Calculated properties

| Crystal | Case | Theory | Remark | Result |
|---|---|---|---|---|
| H3PO4-assisted aqueous reaction Si(NH2)2(OH)-OSiH3 + H2O (Si–O cleavage, Si oxynitride cluster model) | 1 M etchant, 3 more waters treated explicitly, associative channel | r2SCAN-D4/SMD//B3LYP-D4 | this method missed its lab check; the change with temperature is unreliable; probably overstates the barrier, as another protonated group would leave first | per-bond log10 TST rate (rate in s⁻¹) for 1 M etchant at T = 80 °C 5.1; per-bond log10 TST rate (rate in s⁻¹) for 1 M etchant at T = 160 °C 6.4 |
| Ni_2 on clean AlN(10-10) | most favorable adsorption geometry found, cluster unreacted with the surface | HSE06+D3(BJ)//r2SCAN+rVV10 | the same calculation in r2SCAN+rVV10 missed its lab check; the program warned about an electronic state | energy gain per atom on clustering of isolated adatoms (positive if clustering is favorable) 0.53 eV; energy cost of splitting off one atom as an isolated adatom 1.07 eV; mean adsorption energy per atom relative to free atoms (positive = exothermic) 3.02 eV |
| Ir(111), with a quarter layer of O in fcc hollows (2×2) | reaction Pt(MeCp)Me3 → C9H15Pt* + H* (dissociative adsorption), lateral cell area of 1.02 nm² | RPBE//r2SCAN+rVV10 | r2SCAN+rVV10 missed its lab check on barriers | ΔE‡ (from the adsorbed state) 0.83 eV; transition-state energy relative to the separated reactants 1.09 eV; reverse barrier 0.30 eV; maximum uphill energy along the reaction pathway, from any state to any later one 1.09 eV |
| CH3CH2C(O)CCHCHC adsorbed on Co(0001) | - | rev-vdW-DF2 | - | Bader net charge Q_ads -1.40 e; adsorbate-induced work function change, one adsorbate per 0.85 nm² -0.97 eV; top harmonic vibrational frequency of the adsorbed species 3050 cm-1 |
| clean (110) surface of tungsten | Al atom (in AlCl; bonded to Cl, and to 4 W of the surface) of reacted AlCl3 (split into AlCl (on W) and 2 × Cl (on W)), coverage = 0.88/nm2 | RPBE ΔSCF on r2SCAN+rVV10 geometries | its lab check passed, but had no case like this; its calibration, in a metal, may not carry over; other products may be lower | BE(Al 2p3/2) relative to the Fermi edge with single-line experimental calibration 72.52 eV |
| rutile TiO2 with 1 Si for Ti in 8 formula units | (110) film clamped to the lattice of RuO2, space group P1 | DD-PBE0 on r2SCAN+rVV10 geometries | not checked against measurements; for one orientation of the dopants | calculated energy band gap 3.04 eV |
| amorphous phase of In-Ga-Zn-O with 4:2:3 cation stoichiometry | O atom (bonded to 1 In, 1 Ga and 1 Zn; 3.74 Å from the defect) at an O vacancy (charge +2; the missing O was bonded to 2 In, 1 Ga and 1 Zn; nearest metals Zn at 1.8 Å, Ga at 2.5 Å, In at 2.6 Å, In at 2.7 Å and Zn at 3.5 Å) | r2SCAN | such values missed their lab check; a learned potential made the glass; the structure isn't a minimum in HSE06 | ¹⁷O QCC (C_Q) 5.28 MHz; quadrupolar asymmetry parameter ηQ 0.37 |
| electron-induced dipolar dissociation of gaseous CF2Cl into F⁻ and CFCl⁺ | - | PBE0-D3(BJ)//ωB97X-D3(BJ) | not checked against measurements | 0 K thermochemical threshold energy 10.85 eV |
| the gas-phase reaction GaMe3(NHMe2) → GaMe3 + HNMe2 | - | a collision-limit estimate on r2SCAN-D4//PBE0-D3(BJ) | not checked against measurements | log₁₀ of the upper-bound high-pressure-limit rate coefficient in s⁻¹ at 200 °C 9.1; log₁₀ of the upper-bound high-pressure-limit rate coefficient in s⁻¹ at 300 °C 10.7; log₁₀ of the upper-bound high-pressure-limit rate coefficient in s⁻¹ at 400 °C 11.7 |
| polar orthorhombic (Pca21) Hf0.5Zr0.5O2 with Gd on 6.25% of the cation sites, Ce on 3.12% of the cation sites and compensating vacancies on 1.56% of the O sites | stress-free, one quasi-random Zr15Hf14Gd2CeO63 cell, uniform polarization reversal with the polar and spacer layers swapping roles | LDA | not checked against measurements | ferroelectric switching barrier 39.7 meV per formula unit; E_reversed − E_initial (dopants fixed in place) 24.5 meV per formula unit; Psp (half the switching charge along c) 48.0 μC/cm² |
| amorphous SiO2 with 4.1 OH per nm² | reaction O-H* + Ru(acac)2(CO)2 → O-Ru(acac)(CO)2* + Hacac (Ru(acac)2(CO)2 = bis(acetylacetonato)dicarbonylruthenium) at a full inhibitor layer of bis(dimethylamino)dimethylsilane (bound by SiMe2(NMe2)2 + H* → SiC4H12N* + C2H7N; 2.1 per nm²), 1.45 nm² cell | rev-vdW-DF2//r2SCAN+rVV10 | not checked against measurements; one patch of a glass that a learned potential made; the slab has a lower form | ΔE_rxn (separated reactants → adsorbed products) 0.72 eV; reaction energy between isolated reactants and isolated products 1.69 eV |
| gas-phase reaction Hf(CH3)2Cp2 + cyclo[NHSiH2NHSiH2] → Hf(cyclo[NSiH2NHSiH2])(CH3)2Cp + CpH | second reactant: a molecular model of a silazane ring of two Si; surface modeled: silicon nitride | ωB97M-V//ωB97X-D3(BJ) | not checked against measurements; a structure keeps a stray imaginary mode | activation enthalpy ΔH‡ at 298 K for the singlet pathway from isolated reactants 123.2 kJ mol⁻¹ |